Calculated properties

1. monoclinic hafnium oxide, Sr–vacancy complex (Sr_Hf–Vac_O), charge state 0, at the O site coordinated by 3 Hf at 2.04–2.14 Å: r2SCAN meta-GGA (remark: such values missed their lab check) O 1s EB(defective) − EB(pristine) in the initial-state picture for an atom 2.4 Å from the defect centre -0.31 eV, O 1s EB(defective) − EB(pristine) in the initial-state picture for an atom 2.5 Å from the defect centre -0.76 eV, O 1s binding energy shift from the defect-free crystal in the initial-state approximation, for one atom 2.6 Å from the defect centre (lower value of 2 site types at this distance) -0.47 eV, initial-state ΔEB(O 1s) w.r.t. perfect crystal (one atom at r = 2.6 Å from defect center, higher-valued of 2 site types at this r) 0.43 eV, O 1s EB(defective) − EB(pristine) in the initial-state picture for an atom 2.7 Å from the defect centre -0.40 eV, O 1s BE shift vs. the defect-free crystal in the initial-state approximation (single atom 3.0 Å from the defect centre, 3rd highest in value of 3 environments at this distance) 0.09 eV
2. m-zirconia, Ga–Si complex (Ga_Zr–Si_Zr), in the q = -1 charge state: r2SCAN meta-GGA (remark: such values missed their lab check) O 1s EB(defective) − EB(pristine) in the initial-state picture for an atom 2.9 Å from the defect centre -0.31 eV, O 1s EB(defective) − EB(pristine) in the initial-state picture for an atom 3.0 Å from the defect centre 0.20 eV, O 1s EB(defective) − EB(pristine) in the initial-state picture for an atom 3.4 Å from the defect centre -0.65 eV, O 1s EB(defective) − EB(pristine) in the initial-state picture for an atom 3.6 Å from the defect centre -0.18 eV, O 1s EB(defective) − EB(pristine) in the initial-state picture for an atom 3.8 Å from the defect centre -0.82 eV, O 1s EB(defective) − EB(pristine) in the initial-state picture for an atom 4.4 Å from the defect centre -0.78 eV
3. cubic Y2O3 in Ia-3, Ge on Y's site next to a vacancy of O, charge -3, on the Y site with 6 O at 2.25 to 2.33 Å: r2SCAN meta-GGA (remark: such values missed their lab check) O 1s BE shift vs. the defect-free crystal in the initial-state approximation (single atom 3.9 Å from the defect centre, 3rd highest in value of 3 environments at this distance) -1.35 eV, initial-state ΔEB(O 1s) w.r.t. perfect crystal (one atom at r = 3.9 Å from defect center, 2nd highest value of 3 site types at this r) -0.90 eV, initial-state ΔEB(O 1s), defective minus perfect crystal, for a single atom 3.9 Å from the defect centre (highest signed value of 3 site types there) -0.82 eV
4. β-gallium oxide in C2/m, substitutional Se on the O site, charge state +2, at the O site coordinated by 3 Ga at 1.84–1.94 Å: r2SCAN meta-GGA (remark: such values missed their lab check) O 1s EB(defective) − EB(pristine) in the initial-state picture for an atom 1.9 Å from the defect centre 2.55 eV, O 1s EB(defective) − EB(pristine) in the initial-state picture for an atom 2.8 Å from the defect centre 0.56 eV, O 1s binding energy shift from the defect-free crystal in the initial-state approximation, for one atom 2.9 Å from the defect centre (lower value of 2 site types at this distance) 0.69 eV, initial-state ΔEB(O 1s) w.r.t. perfect crystal (one atom at r = 2.9 Å from defect center, higher-valued of 2 site types at this r) 0.81 eV, O 1s binding energy shift from the defect-free crystal in the initial-state approximation, for one atom 3.0 Å from the defect centre (lower value of 2 site types at this distance) 0.53 eV, initial-state ΔEB(O 1s) w.r.t. perfect crystal (one atom at r = 3.0 Å from defect center, higher-valued of 2 site types at this r) 0.67 eV